Computed values

crystal  case  method  remark  result
α-cristobalite SiO2(101) with a single-silanol density of 4.9 nm⁻²  band of the bend of OH bonded to Si (mixed with the motion of the slab's own bonds; 2 modes per cell) at the reacting site after the step O-MoCl4* + BEt3 → O-MoEtCl3* + BEt2Cl (earlier: MoCl5 binds at O-H and loses Cl as HCl), 1.6 nm² cell  r2SCAN+rVV10  such values missed their lab check in r2SCAN+rVV10; the product may have lower forms; less sure, as it couples to atoms that were held  harmonic wavenumber (intensity-weighted mean) 849 cm-1
amorphous Si3N4 with 4.3 NH2 and 4.3 NH per nm²  band of the rock of CH3 bonded to N (the 3rd highest in wavenumber of 4 such; 3 modes per cell) at the reacting site after the step N-H* + Hf(NMe2)4 → N-Hf(NMe2)3* + HNMe2, 1.2 nm² cell  r2SCAN+rVV10  such values missed their lab check in r2SCAN+rVV10; one small patch, and a learned potential made the glass; the product may have lower forms  harmonic wavenumber (intensity-weighted mean) 1154 cm-1; harmonic wavenumber with D in place of H 929 cm-1
hydroxylated (001) surface of monoclinic HfO2 with 7.6 bridging OH groups per nm²  band of the Hf-O stretch of O bonded to three Hf (mixed with the antisymmetric Hf-O stretch of OH bonded to two Hf; antisymmetric Hf-O stretch of O bonded to three Hf; the higher in wavenumber of 2 such; one mode per cell) at the reacting site after the step O-H* + O-HfCl3* → (O)2HfCl2* + HCl (earlier: HfCl4 binds at O-H and loses Cl as HCl; one surface proton had also moved), 1.1 nm² cell  PBEsol  such values missed their lab check in r2SCAN+rVV10; the product may have lower forms; less sure, as it couples to atoms that were held  harmonic wavenumber 434 cm-1
hydrogen-terminated silicon (100)-(2×1) with one hydrogen atom at each end of every dimer  band of the skeletal bend at C bonded to three C and N (mixed with the motion of the slab's own bonds; the lower in wavenumber of 2 such; 3 modes per cell) at the reacting site after the step Si-H* + Mo(NtBu)2(NMe2)2 → Si-Mo(NtBu)2(NMe2)* + HNMe2, 1.2 nm² cell  rev-vdW-DF2  the product may have lower forms  harmonic wavenumber (intensity-weighted mean) 359 cm-1
amorphous InGaZnO4 with 6.9 OH per nm²  band of the bend of OH bonded to two Zn (one mode per cell) at the reacting site before the step O-H* + WF6 → O-WF5* + HF, 1.2 nm² cell  r2SCAN+rVV10  such values missed their lab check in r2SCAN+rVV10; one small patch, and a learned potential made the glass  harmonic wavenumber 766 cm-1; harmonic wavenumber with D in place of H 567 cm-1